DFT results

Al replacing Ga in GaPd2RhSc4 (#166) (site fraction 1/4) was studied in DFT (r2SCAN), where its substitution energy equals 0.44 eV.

Within r2SCAN+rVV10, Fe replacing Ta in pyrochlore Ta2Ca2O7 (site fraction 1/8) is found to have a calculated widest band gap in the vicinity of the Fermi level of 0.788 eV and a calculated ε(lowest unoccupied) − ε(highest occupied) of 0.209 eV.